Simulation summary

ordered K0.5Rb0.5Co2Se2 [Cmmm]; HSE06 (remark: doubtful); formation energy from the elements -0.84 eV/atom
CePdIn4 [Cmcm]; GGA-PBEsol; calculated E_g 0.00 eV